Calculated properties

crystal & space group & system & theory & remark & result \\
\hline
hexagonal SnSrSi$_3$O$_9$ & P$\bar{6}$c2, no. 188 & Al on the Sn site & r²SCAN with HSE06 band edges & further charges may be stable & unpaired-spin count for q = 0 1; unpaired-spin count for q = -1 0.00 \\
rhombohedral InSc$_3$S$_6$ & R3, no. 146 & Sc interstitial & r²SCAN with HSE06 band edges & further charges may be stable & unpaired-spin count for q = +3 0.00; unpaired-spin count for q = +2 1; unpaired-spin count for q = +1 0.00 \\
monoclinic La$_4$N$_2$Se$_3$ & C2/c, no. 15 & Se vacancy, 4e Wyckoff site, (x, y, z) = (0, 0.4, 0.25) & r²SCAN+rVV10 with HSE06 band edges & further charges may be stable & unpaired-spin count for q = +2 0.00; unpaired-spin count for q = +1 1; unpaired-spin count for q = 0 0.00 \\
bytízite (Cu$_3$SbSe$_3$) & - & Sb interstitial & r²SCAN with HSE06 band edges & further charges may be stable & unpaired-spin count for q = +3 0.00; unpaired-spin count for q = +1 0.00; unpaired-spin count for q = 0 1; unpaired-spin count for q = -1 0.00 \\
monoclinic Hf$_3$O$_3$N$_2$ & Cm, no. 8 & O interstitial & r²SCAN with HSE06 band edges & further charges may be stable & unpaired-spin count for q = +1 1; unpaired-spin count for q = 0 0.00; unpaired-spin count for q = -2 0.00 \\
ζ-niobium pentoxide & - & O interstitial & r²SCAN with HSE06 band edges & further charges may be stable & unpaired-spin count for q = +2 0.00; unpaired-spin count for q = +1 1; unpaired-spin count for q = 0 0.00; unpaired-spin count for q = -2 0.00 \\
B-tantalum pentoxide & - & Ge on the Ta site & r²SCAN with HSE06 band edges & - & unpaired-spin count for q = +1 0.00; unpaired-spin count for q = 0 1; unpaired-spin count for q = -1 0.00 \\
monoclinic TiGeO$_4$ & P2$_1$/c, no. 14 & Al on the Ti site & r²SCAN with HSE06 band edges & further charges may be stable & unpaired-spin count for q = 0 1; unpaired-spin count for q = -1 0.00 \\